Computed values

When cubic K2Sn2O3 is calculated with r2SCAN meta-GGA, the density is 4.13 g/cm³, the energy above competing phases is -56 meV/atom and the cohesive energy is 3.98 eV/atom. In experiments on K2Sn2O3 (rhombohedral, R-3m), the density is 3.98 g/cm³.